{"formula": "monoclinic Hf₂CoSi₂", "sg": "C2/m", "case": "+3% biaxial strain in the (001) plane", "xc": "DFT-r2SCAN", "a-axis length [angstrom]": 10.04, "b [angstrom]": 3.959, "unit-cell parameter c [angstrom]": 9.250, "ρ_calc [g cm⁻³]": 9.823, "mean nearest-neighbor separation [angstrom]": 2.455, "d_min(Hf–first shell) [angstrom]": 2.671}
{"formula": "hexagonal Cr₄NiGaC₂", "sg": "P6̄m2", "case": "+0.75% uniaxial strain along [11-20]", "xc": "DFT-r2SCAN", "average DOS within approximately ±0.2 eV of the Fermi level [states/eV per atom]": 0.960, "E_strain [meV atom⁻¹]": 0.566, "σ (uniaxial, tension positive) [GPa]": 2.337}
{"formula": "tetragonal Pt₂AgCu₂", "sg": "I4mm", "xc": "SCAN+rVV10", "remark": "doubtful: it includes the strain energy of another functional's geometry", "formation energy per atom [eV/atom]": 0.0}
{"formula": "tetragonal Au₆Si", "sg": "P4/mmm", "xc": "DFT-HSE06", "bulk modulus B_0 [GPa]": 137}
{"formula": "monoclinic MoPO₅", "sg": "C2/c", "case": "at 2 GPa", "xc": "DFT-HSE06", "magnetic moment per atom [μB per atom]": 0.1}
{"formula": "orthorhombic Cu₂HgGeS₂Te₂", "sg": "Fmm2", "xc": "SG4", "average DOS within approximately ±0.2 eV of the Fermi level [states/eV per atom]": 0.105}
{"formula": "WTlCl6", "sg": "F-43m", "xc": "DFT (LDA)", "computed electronic band gap [eV]": 0.0}
{"formula": "orthorhombic LaCu₂BiO₂Se₂", "sg": "Cmm2", "case": "on the lattice of LaCu2BiO2Te2", "xc": "DFT-PBEsol", "median photon energy of the optical transitions [eV]": 2.927}
{"formula": "hexagonal Sc₃CoIn", "sg": "P6₃/mmc", "case": "-1.6% uniaxial strain along [1-100]", "xc": "DFT-PBEsol", "average DOS within approximately ±0.2 eV of the Fermi level [states/eV per atom]": 0.940, "E_strain [meV atom⁻¹]": 1.482, "σ (uniaxial, tension positive) [GPa]": -1.395}
{"formula": "CsNa2Bi", "sg": "Fm-3m", "xc": "DFT-r2SCAN", "elastic tensor component C44 [GPa]": 6.03, "ν_VRH": 0.284, "isotropic aggregate V_P [km s⁻¹]": 2.470, "shear sound speed (polycrystalline) [km s⁻¹]": 1.356, "θ_D^el [K]": 138.2}
{"formula": "tetragonal VCo₃", "sg": "I4/mmm", "xc": "DFT-PBEsol", "average DOS within approximately ±0.2 eV of the Fermi level [states/eV per atom]": 1.159, "mean Fermi velocity ⟨v_F⟩ [10⁵ m/s]": 2.334, "electron spin polarization in an energy window around E_F [%]": -20.54, "largest on-site spin moment [μB]": 0.931}
{"formula": "orthorhombic CAuClSe", "sg": "Cmcm", "case": "-1.5% biaxial strain in the (010) plane, other dimensions held", "xc": "SevenNet-0+D3(BJ) (machine-learned potential)", "remark": "doubtful: it relaxed to a cell whose proportions differ from the given one's by over 8%", "E_strain [meV atom⁻¹]": 0.985, "avg. in-plane stress (+ = tension) [GPa]": -0.316}
{"formula": "monoclinic PtV₂SnS₈", "sg": "P2/m", "xc": "rVV10+SOC", "average DOS within approximately ±0.4 eV of the Fermi level [states/eV per atom]": 0.539, "largest on-site spin moment [μB]": 1.153, "largest single-atom μ_orb (magnitude) [μB]": 0.037}
{"formula": "trigonal Hg₃ZnS₂Te₂", "sg": "P3m1", "case": "-2.4% biaxial strain in the (0001) plane", "xc": "OFR2", "E_strain [meV atom⁻¹]": 9.169, "avg. in-plane stress (+ = tension) [GPa]": -2.088}
{"formula": "monoclinic C₁₆H₁₀ZnN₄S₄", "sg": "C2", "xc": "HSE06+D3(BJ)", "electron band mass [mₑ]": 2.83}
{"formula": "FeMgIn3", "sg": "Pm-3m", "xc": "PET-OMat-S (machine-learned potential)", "remark": "not the ground state; without LO-TO splitting", "ω_max(Γ) [cm-1]": 289}